amorphous InGaZnO4 of low density (5.24 g/cm³), O atom (bonded to 2 In and 1 Zn; 3.67 Å from the defect) at an O vacancy (charge +2; the missing O was bonded to 1 Ga and 2 Zn; nearest metals Zn at 2.1 Å, Zn at 3.1 Å, Zn at 3.3 Å, Zn at 3.4 Å and In at 3.4 Å) by HSE06 on r²SCAN geometries (remark: such values missed their lab check; a learned potential made the glass; includes a lasting rearrangement of the glass) -> ¹⁷O QCC (C_Q) 5.24 MHz